Task: estimate the LDA result for In2Sb2Se3Te3 (P2/m) (on the lattice of Bi2Sb2Se3Te3).
Answer: electronic density of states near the Fermi level (within about 0.2 eV) 0.299 states/eV per atom

Task: estimate the BEEF-vdW result for RePtS2Se2 (Cm).
Answer: electronic density of states near the Fermi level (within about 0.2 eV) 0.666 states/eV per atom